DFT results

LAK + Landauer transport run on Ti impurity at the fcc Rh Σ9 (221)[11̄0] symmetric tilt GB, on Rh sites, solute coverage 1.15 atoms/nm² (remark: the same calculation in r2SCAN missed its lab check on pure metals' clean boundaries; may not be converged) finished: ΔRA relative to the clean boundary = 0.052 fΩ m², RA = 0.449 fΩ m², average probability of electron reflection = 50.5 %, conductance per area from the Landauer formula = 1.125 ×10¹⁵ S/m²